adsorbed Sb monomer at a type-B step (triangular microfacet) on Ir(111) by RPBE (remark: the same calculation in r2SCAN+rVV10 missed its lab check on barriers) -> upper-terrace diffusion barrier (hopping) 0.300 eV, activation energy for adatom hopping along the foot of the step 0.586 eV, barrier for adatom descent by rolling over the step edge, from the upper-edge site 0.564 eV, Ehrlich–Schwoebel barrier for hopping (step-descent saddle energy minus terrace saddle energy) 0.072 eV
clean (0001) surface of ruthenium, one impact of a neutral 50 eV Ar atom, incidence: normal, aim offset: 0.1 Å from center of widest top-layer gap, impact parameters: 1.46 Å (Ru, top) and 1.58 Å (Ru, top), slab: 0 K, depth origin: highest host atom (negative = above) by r²SCAN molecular dynamics (remark: one trajectory, not a mean) -> kinetic energy of the substrate at t = 28.8 fs 9.07 eV, kinetic energy of the substrate at t = 38.7 fs 22.78 eV, kinetic energy of the substrate at t = 59.6 fs 19.23 eV, kinetic energy of the substrate at t = 87.7 fs 16.95 eV, kinetic energy of the substrate at t = 114 fs 11.38 eV, kinetic energy of the substrate at t = 140.1 fs 10.15 eV
SiO2 on the polar faces of GaN, N atom (bonded to 1 Ge at 1.79 Å and 3 Ga at 1.97 to 2.01 Å; bonded to the added Ge; 1.6 Å into the GaN from the interface at the Ga face (0001) of GaN) at a Ga dangling bond (backed by three N) with Ge in place of the Ga (charge +2; 1.2 Å into the GaN from the interface at the Ga face (0001) of GaN) in a stack by HSE06 hybrid DFT (remark: one small model of the interface) -> q_N (IAO, ground state) -0.87 e
F-bearing amorphous Al₂O₃, rearranged, one impact of a neutral 15 eV Ar atom, 0° incidence, aimed 0.1 Å from the midpoint of the widest opening between the uppermost atoms, line of flight 0.39 Å from an Al atom lying 1.4 Å beneath the top and 1.55 Å from an O atom lying 0.9 Å beneath the top, T_slab = 0 K by r²SCAN molecular dynamics (remark: one trajectory, not a mean; a learned potential made the glass) -> kinetic energy of the atoms remaining in or on the target in the last MD frame (209 fs) 5.21 eV, final ΔE_pot (t = 209 fs) 4.90 eV, total energy absorbed by the damping that represents the bulk at the final time of 209 fs 3.20 eV
N-vacancy–2F complex near the interface of a Si₃N₄ overlayer on the polar GaN faces, at a depth of 1.4 Å in GaN, measured from interface 1 between its Ga face (0001) and Si₃N₄ by HSE06 hybrid DFT (remark: one site in one model; a lower state of another sort isn't counted; the defect moves or rebonds away from this site; not checked against measurements) -> binding energy (positive if bound) relative to 2 separate atoms of interstitial F 4.9 Å into the GaN (Fermi level at the CBM of GaN) 4.95 eV
Mo(110) with a (2×1) half-layer of O in threefold hollows, band of the umbrella of CH3 bonded to Si (3 modes per cell) at the reacting site after the step SiMe3(NMe2) → SiMe3* + NMe2*, cell covering 1.1 square nanometres by r²SCAN+rVV10 (remark: such values missed their lab check in r2SCAN+rVV10; the product may have lower forms) -> harmonic wave number of the lowest-energy mode in the band 1260 cm^-1, harmonic vibrational frequency of the band's highest mode 1271 cm^-1
adsorbate-free Pd(111), surface Pd atom (bonded to 9 Pd, and to C of the adsorbate; level with the adsorbate-free surface's top heavy atom; Pd-Pd 2.67 to 2.89 Å, Pd-adsorbate C 2.07 Å) beside intact adsorbed Ru(EtCp)2, θ = 0.95 nm⁻² by PBEsol ΔSCF on r²SCAN+rVV10 geometries (remark: its lab check passed, but had no case like this; partly dissociated, with a bond stretched by over 18%) -> Pd 3d5/2 binding energy (referenced to the Fermi level, calibrated to one measured line) 335.69 eV, E_B(Pd 3d5/2) − E_B(substrate Pd 3d5/2) 0.60 eV
Al-doped wurtzite CdSe (P6₃mc) with 6.25% of the Cd sites replaced by Al (1.1×10²¹ cm⁻³), periodic doping, neutral charge state, lattice vectors held at pristine r2SCAN+rVV10 values, SOC off by TASK on r²SCAN geometries (remark: not checked against measurements; the Fermi level is uncertain) -> E_F relative to the CB edge 1.338 eV
cubic boron monophosphide, Br substituting for P (BrP) by DD-RSH-CAM (remark: a further charge may be stable) -> max. stable charge state q 2 e, lowest stable defect charge state 0.00 e
hydroxylated monoclinic ZrO2(001), with 7.5 bridging OH per nm², Cl atom (in AlCl2; bonded to Al) of the adsorbed product of the step O-H* + AlCl3 → O-AlCl2* + HCl, coverage 0.93 per nm² by PBEsol ΔSCF on r²SCAN+rVV10 geometries (remark: its lab check passed, but had no case like this; the product may have lower forms) -> Cl 2p3/2 core ionization energy (relative to the vacuum level of the surface with no adsorbate, calibrated using one experimental peak) 203.42 eV
SH/H-terminated Ge(100)-(2×1) (one of each per dimer, all SH on the same side of the dimer row), band of the Ge-S stretch of SH bonded to Ge (one mode per cell) at the reacting site after the step S-H* + MoO2Cl2 → S-MoO2Cl* + HCl, cell covering 1.3 square nanometres by rev-vdW-DF2 (remark: not checked against measurements; the product may have lower forms) -> absolute IR intensity A per cell (E-field perpendicular to the surface) 3.7 km/mol
amorphous oxide of Ga and Zn in the atomic ratio 5:1, O atom (neighbours Ga at 1.88 Å (which has 5 O), Ga at 1.93 Å (4 O), Ga at 1.94 Å (4 O); 2.35 Å from the defect) at interstitial H (charge -1; as H on metal; nearest metals Ga at 1.7 Å, Ga at 1.9 Å, Ga at 2.7 Å, Ga at 3.3 Å and Ga at 3.4 Å) by HSE06 on r²SCAN geometries (remark: such values missed their lab check; a learned potential made the glass; usually not the lowest form at this charge) -> ¹⁷O quadrupolar coupling constant C_Q 4.87 MHz, EFG asymmetry parameter η 0.29
fully oxygen-covered TiN(111), with the O adatoms extending the N sublattice and a third of them carrying H, Ti atom (in Cl3Ti; bonded to 3 Cl, and to 3 O of the surface) of the adsorbed product of the step O-H* + TiCl4 → O-TiCl3* + HCl, θ = 1.08 nm⁻² by PBEsol ΔSCF on r²SCAN+rVV10 geometries (remark: its lab check passed, but had no case like this; an idealized termination; the product may have lower forms; less sure for a transition metal in a compound) -> E_B(Ti 2p3/2) − E_B(substrate Ti 2p3/2) 1.23 eV
SiH₃N(CH₃)₂ adsorbed on the Ti-precovered Si-terminated C54-TiSi₂(111) surface (17.6 Ti/nm²), 1.36 nm² of surface per periodic cell by RPBE//rev-vdW-DF2 (remark: the same calculation in rev-vdW-DF2 missed its lab check on clean surfaces; the program warned about an electronic state; an adsorbed state may be short-lived; it may split as it lands) -> E_ad (negative = bound) -1.52 eV
SiO₂(101)-supported Au_2 (α-cristobalite phase, 2.4 –OSiMe3 and 2.4 –OH per nm² of surface), lowest in energy among the heaped or upright isomers by r²SCAN+rVV10 (remark: may include a change of the surface itself; an atom lies within the surface) -> shortest intracluster Au–Au distance 2.48 Å, minimum distance to surface O atoms 2.21 Å, Bader charge transfer from the cluster to the support (positive when the cluster loses electrons) -0.02 e, cluster-projected net spin moment, Hirshfeld scheme 0.0 μ_B, cluster adhesion energy referenced to the unrelaxed gas-phase cluster in its supported shape (positive means bound) 1.38 eV
adsorbate-free Cu(111), N atom (bonded to 2 C and Zr; N-C 1.45 to 1.46 Å, N-Zr 2.08 Å) of intact adsorbed Zr(NEtMe)4, θ = 0.67 nm⁻² by r²SCAN ΔSCF on r²SCAN+rVV10 geometries (remark: its lab check passed, but had no case like this; the hole is probably overscreened in this small cell; a charge-transfer final state, so the main line may lie higher) -> N 1s binding energy (referenced to the Fermi level, calibrated to one measured line) 397.84 eV
HfO2 (Pca21), F on O's site next to interstitial H, charge -1, spin 1/2, on the O site with 3 Hf at a mean 2.10 Å, about C1 symmetry, nucleus: Hf with 6 O at 2.10 to 2.41 Å, 1 F at 2.13 Å and 1 H at 2.19 Å, 3.52 Å from the atom with the most spin by HSE06 hybrid DFT (remark: hardly checked against measurements for such a metal; this charge is never the stable one; the electron may be partly the host's own; the orbital term is left out, and may be large; the isotropic part lacks core polarization) -> ¹⁷⁷Hf A-tensor eigenvalue of smallest magnitude 61.7 MHz, ¹⁷⁷Hf principal hyperfine coupling constant (middle by magnitude) 68.7 MHz, principal component of A(¹⁷⁷Hf) with the largest absolute value 85.4 MHz
ZnO (wurtzite), Ga content 12.5% of cation sites, compensating cation vacancies 6.25% of cation sites, fully relaxed, single Zn₃₉Ga₆O₄₈ SQS by HSE06 on r²SCAN+rVV10 geometries (remark: this method missed its lab check) -> calculated bandgap energy (counting any defect levels) 2.51 eV
zircon-type hafnium(IV) silicate, P–F defect pair (PSi–FO), charge +1, spin 1/2, about Cs symmetry, nucleus: O with 1 P at 1.54 Å and 2 Hf at 2.26 Å, 1.54 Å from the atom with the most spin by HSE06 hybrid DFT (remark: this charge is never the stable one) -> isotropic hyperfine parameter a for ¹⁷O -56.5 MHz, ¹⁷O anisotropic hfi parameter (A∥ − a)/2 -15.3 MHz, ¹⁷O C_Q -5.30 MHz, EFG asymmetry parameter η 0.51, Voronoi spin population of the atom 0.084 electrons, s-orbital spin population in the atom's PAW sphere 0.006 electrons
bare Mo₂N(001) in its β phase, ordered monolayer of the carboxylic acid C13H26O2 (R-COOH → RCOO* + ½ H2, R = dodecyl), grafting density 5.54 molecules/nm², 1 per simulation cell by rev-vdW-DF2 (remark: r2SCAN+rVV10's magnetism here may be an artefact) -> number of gauche defects in the tails 0 per cell, average number of molecule–surface bonds 2 per molecule, average length of the bonds between the molecule's oxygen and surface molybdenum 2.10 Å
hexagonal lanthanum sesquioxide (#164), Y substituting for La (YLa), charge +1, spin 1/2, about C1 symmetry, nucleus: La with 7 O at 2.32 to 2.78 Å, 2.78 Å from the atom with the most spin by HSE06 hybrid DFT (remark: the isotropic part lacks core polarization) -> ¹³⁹La Fermi contact hyperfine coupling -15.7 MHz, axial component T of the ¹³⁹La A-tensor (A∥ = a_iso + 2T) 2.30 MHz
amorphous oxide of In and Ga in the atomic ratio 1:5, Ga atom (bonded to 4 O; 3.53 Å from the defect) at an O vacancy with two H 4.0 and 5.8 Å away (charge +2; as one H on metal and a hydroxyl; the missing O was bonded to 3 Ga; the metals nearest to the vacant site are Ga at 2.1 Å, Ga at 2.2 Å, Ga at 2.6 Å, Ga at 2.8 Å and Ga at 3.0 Å) by r2SCAN meta-GGA (remark: not checked against measurements; a learned potential made the glass; includes a lasting rearrangement of the glass; without the cell's charged background, about 0.2 eV higher per unit of positive charge; with the core hole its sign may differ) -> initial-state Ga 1s binding energy relative to the average for gallium in the defect-free film 0.22 eV, initial-state gallium 1s core-electron binding energy minus that of the same atom without the defect 0.34 eV
wurtzite aluminium nitride (#186), Ni substituting for Al (NiAl), charge +1, spin 1, about C3v symmetry, nucleus: N with 4 Al at 1.88 to 1.90 Å, 4.78 Å from the atom with the most spin, mean of 6 alike by DD-PBE0 on HSE06 geometries (remark: may be spin-contaminated) -> isotropic hyperfine parameter A_iso of ¹⁴N 0.68 MHz, dipolar hyperfine coupling T of ¹⁴N (A∥ = A_iso + 2T) 0.36 MHz, ¹⁴N quadrupole coupling constant e²qQ/h 0.07 MHz, Voronoi spin population of the atom 0.011 electrons
1T-hafnium(IV) sulfide, Ti at an interstitial site (Tiᵢ) by HSE06 hybrid DFT -> nearest-neighbour distance d_NN of Ti (neighbour: S), charge +3 2.48 Å, nearest-neighbour distance d_NN of Ti (neighbour: S), charge +2 2.54 Å, nearest-neighbour distance d_NN of Ti (neighbour: S), charge +1 2.53 Å